{"compound": "step CoCl2* → CoCl* + Cl* on Cl-precovered CoSi(100) (Co/Si termination, 8.5 Cl nm⁻²)", "system": "1.17 nm² cell", "method": "r²SCAN+rVV10//rev-vdW-DF2", "remark": "the same calculation in rev-vdW-DF2 missed its lab check on clean surfaces' barriers; the surface itself rearranges; the energy of spin polarization is rev-vdW-DF2's; the layer rearranges into a higher form than its reference, and a lower one may exist; an adsorbed state may be short-lived; the barrier may be too high, as the path starts above the reactants' lowest state; the products may have a lower form, or attract; only an estimate, as no saddle converged; the slab's lower magnetic state isn't used; may be off by tenths of an eV, from the treatment of spin", "transition-state energy relative to the separately adsorbed products [eV]": 0.37}
{"compound": "amorphous indium gallium zinc oxide with an atomic ratio of In:Ga:Zn = 1:4:1", "system": "O atom (neighbours Zn at 1.94 Å (which has 4 O), Zn at 1.95 Å (5 O), Ga at 1.97 Å (5 O), In at 2.50 Å (4 O); 3.4 Å from the defect) at an O vacancy holding one H (charge -1; as H on metal; the missing O was bonded to 1 In, 1 Ga and 1 Zn; nearest metals Ga at 1.5 Å, In at 1.8 Å, Zn at 2.3 Å, In at 3.4 Å and Ga at 3.6 Å)", "method": "r2SCAN", "remark": "not checked against measurements; a learned potential made the glass; metals trap two of the electrons, and in HSE06 such forms are almost never as stable as charge +1; without the cell's charged background, about 0.2 eV higher per unit of positive charge; with the core hole its sign may differ", "initial-state contribution to the O 1s binding energy shift from the average over O atoms in the defect-free film [eV]": -0.43, "initial-state oxygen 1s core-electron binding energy minus that of the same atom without the defect [eV]": -0.43}
{"compound": "diamond cubic silicon", "system": "nickel interstitial paired with selenium on a lattice site, charge +2, atom: Ni with 5 Si at 2.31 to 2.42 Å and 1 Se at 2.33 Å, part of the defect", "method": "r²SCAN ΔSCF", "remark": "such values missed their lab check, which had only other elements; one k-point can split like atoms by about 0.3 eV", "Ni 2p binding energy minus that of interstitial nickel in charge state 0 [eV]": 0.82, "initial-state contribution to the Ni 2p core-level shift relative to interstitial Ni in charge state 0 [eV]": 0.90, "core-hole screening contribution to the Ni 2p binding-energy shift with respect to the nickel interstitial with charge 0 [eV]": -0.08}
{"compound": "amorphous InGaZnO4 surface carrying 6.9 × 10¹⁴ OH/cm²", "system": "band of the Ga-O stretch of O bonded to Ga and Mo (mixed with the symmetric Mo-O stretch of O bonded to Ga and Mo; the lower in wavenumber of 2 such; one mode per cell) at the reacting site after the step O-H* + O-MoO2Cl* → (O)2MoO2* + HCl (earlier: MoO2Cl2 binds at O-H and loses Cl as HCl), 1.2 nm² cell", "method": "r²SCAN+rVV10", "remark": "such values missed their lab check in r2SCAN+rVV10; one small patch, and a learned potential made the glass; the product may have lower forms", "harmonic frequency [cm-1]": 493, "harmonic band position after H → D exchange [cm-1]": 498}